Calculated properties

Compound; Symmetry; System; Theory; Remark; Result
Lu₄Sn₃O₁₂; #2; -; r2SCAN meta-GGA; -; "shear modulus 85 GPa; Young's modulus 220 GPa"
Nd2Ru2Al2B; I4/mmm; -; r2SCAN meta-GGA; 4f moments left out; "largest atomic moment 0.12 μB; magnetisation 0.09 T; size of the spin polarisation at Fermi level 36 %"
La₄Zn₃W₃O₁₈; #5; -; HSE06 hybrid DFT; -; energy of formation -2.59 eV/atom
Ca₃V₁₇O₂₀; #166; -; r2SCAN+U; -; energy of formation -2.29 eV/atom
CsCuMgTe2; I-4m2; -; r2SCAN meta-GGA; -; bulk modulus 24 GPa
Ta₂Co₃Rh₃; #229; double counting: fixed, kelvin: 600; r2SCAN+DMFT at 600 K with a fixed double counting; -; magnetic ions' share of the states at the poorer edge of the gap by DMFT, taken as 0 if there is no gap or a wide band sets it 0.00 %
Ba₂Al₂SnGeN₆; #4; -; HSE06 hybrid DFT; -; net moment 0.00 μB/atom
Ba₇CuAl₁₇Se₃₂; #1; -; r2SCAN meta-GGA; -; "shear modulus 19 GPa; Young's modulus 47 GPa"
TlCa₅Ge₉O₂₄; #1; -; r2SCAN meta-GGA; -; net moment 0.00 μB/atom
MgZnNF; #109; -; HSE06 hybrid DFT; -; net moment 0.00 μB/atom
Ba₃O₂Te(010); #71; -; r2SCAN meta-GGA; on (010), next to Ba and O; energy of H2's fragments side by side in r2SCAN -0.97 eV
chalcopyrite In₀.₅Ga₀.₅Sb(116); -; -; r2SCAN+rVV10; -; surface energy 0.68 J/m2